First-principles data

DFT-PBE run on Ba1 O3 Ta1 in Pm-3m, cubic finished: D(E) averaged from about 0.2 eV below to about 0.2 eV above EF = 0.240 states/eV per atom